Calculated properties

When monoclinic FePO4 [P21/c] is calculated with r2SCAN+U, the Pugh's ductility index (B/G) is 1.90, the P-wave velocity VP is 5.76 km/s, the transverse sound velocity is 3.20 km/s, the Debye velocity is 3.57 km/s, the characteristic Debye temperature Θ is 442 K and the minimum lattice contribution to the thermal conductivity is 1.2 W m⁻¹ K⁻¹. We ran r2SCAN+rVV10 on C11H11ClN2O3 [P-1] and found that its Pugh's ductility index (B/G) is 3.20, its P-wave velocity VP is 3.62 km/s, its transverse sound velocity is 1.70 km/s, its Debye velocity is 1.91 km/s, its characteristic Debye temperature Θ is 269 K and its minimum lattice contribution to the thermal conductivity is 0.87 W m⁻¹ K⁻¹. When II-Ni4Nb2O9 is calculated with r2SCAN+U, the Pugh's ductility index (B/G) is 2.35, the P-wave velocity VP is 6.92 km/s, the transverse sound velocity is 3.61 km/s, the Debye velocity is 4.04 km/s, the characteristic Debye temperature Θ is 547 K and the minimum lattice contribution to the thermal conductivity is 1.6 W m⁻¹ K⁻¹. When La5Co2Ag [I4/mcm] is calculated with r²SCAN (remark: metallic, and in good metals electrons carry most of the heat), the Pugh's ductility index (B/G) is 6.74, the P-wave velocity VP is 2.54 km/s, the transverse sound velocity is 0.89 km/s, the Debye velocity is 1.01 km/s, the characteristic Debye temperature Θ is 100 K and the minimum lattice contribution to the thermal conductivity is 0.26 W m⁻¹ K⁻¹.